DFT results

Calculations on the (112̄0) Ba1 In2 Ir1 surface (space group R3m) (film thickness 7.0 Å) with HSE06 hybrid DFT yield a workfunction of 2.63 eV. With r2SCAN meta-GGA, we obtain for the (001) Ru4 Sc1 Sn6 surface (space group I4̄2m) (film thickness 14.6 Å) a workfunction of 4.75 eV. With MS1, we obtain for the (100) Al2 Ba1 Pt2 surface (space group P4/nmm) (film thickness 8.9 Å) a workfunction of 3.28 eV. With r2SCAN+D3(BJ)-ATM, we obtain for the (100) Pd2 Y1 Zn4 surface (space group P4₂/mnm) (film thickness 11.0 Å) a workfunction of 4.13 eV. With GGA-PBEsol, we obtain for the (101) Ba9 In4 surface (space group I4/m) (film thickness 5.4 Å) a workfunction of 2.31 eV. Calculations on the (010) Ir1 Pt1 Si2 Zr2 surface (space group Pmn2₁) (film thickness 13.1 Å) with GGA-PBEsol yield a workfunction of 4.85 eV. With GGA-PBEsol, we obtain for the (100) surface of Zr2Zn3 (space group Fdd2) (4.6 Å film) a workfunction of 4.26 eV. With OFR2, we obtain for the (100) Hf2 Mo1 Si2 surface (space group P4/mbm) (film thickness 13.2 Å) a workfunction of 4.07 eV. With GGA-PBEsol, we obtain for the (110) Ag1 Sc4 Zn5 surface (space group P4/mmm) (film thickness 4.6 Å) a workfunction of 3.86 eV. With GGA-PBEsol, we obtain for a (001) slab of Nb2 Ru1 (around 10 angstroms thick, outermost niobium swapped out for aluminum) a workfunction of 3.23 eV. With r2SCAN meta-GGA, we obtain for a (110) slab of Pd1 Pt1 Sc1 Zr1 (around 9 angstroms thick, outermost palladium swapped out for copper) a workfunction of 3.57 eV. With DFT-LDA, we obtain for the (100) Ag2 Ba1 Ga1 Ge1 surface (space group P4/nmm) (film thickness 9.1 Å) a workfunction of 3.56 eV. Calculations on the (110) surface of HfPd2In (space group P4/mmm) (7.1 Å film) with r2SCAN+SOC yield a workfunction of 4.34 eV. Calculations on the (001) Ni8 Si2 Zn1 surface (space group Immm) (film thickness 15.8 Å) with r2SCAN+rVV10 yield a workfunction of 5.07 eV. With GGA-PBEsol, we obtain for the (112̄0) Pt2 Rh1 Ru3 surface (space group P3m1) (film thickness 8.1 Å) a workfunction of 4.91 eV. Calculations on a (112̄0) slab of Pd1 Sc1 Si1 (roughly 11 angstroms thick, using the ordered phase's crystallographic axes, outermost palladium atoms replaced by gold) with vdW-DF3-opt1 yield a workfunction of 4.61 eV. Calculations on the (11-20) surface of ZrCuAl (space group P-6m2) (4.2 Å film) with HSE06 hybrid DFT yield a workfunction of 4.10 eV. Calculations on the (100) surface of Pd5Ag4 (space group I4/mmm) (8.4 Å film) with HSE06 hybrid DFT yield a workfunction of 4.57 eV. Calculations on the (001) surface of Zr4Al (space group I4/m) (8.5 Å film) with DFT-LDA yield a workfunction of 3.91 eV. Calculations on the (110) Te1 Zr3 surface (space group P4/mmm) (film thickness 10.5 Å) with r2SCAN meta-GGA yield a workfunction of 3.75 eV. Calculations on the (101̄1) Ag1 Cu2 Sn4 surface (space group R3̄m) (film thickness 11.2 Å) with HSE06 hybrid DFT yield a workfunction of 4.25 eV. With r2SCAN meta-GGA, we obtain for the (001) Hf5 Ru6 Ta1 surface (space group Immm) (film thickness 20.3 Å) a workfunction of 4.32 eV. With r2SCAN meta-GGA, we obtain for Bi_{Te} (next to 2 Hf and 1 Zr) in a sheet of Hf1 S2 Te2 Zr1 (dopant: Bi, 12.5%) a workfunction of 5.17 eV. With DFT-LDA, we obtain for the (101̄1) Bi2 Ca1 Sn2 surface (space group R3̄m) (film thickness 11.6 Å) a workfunction of 4.45 eV.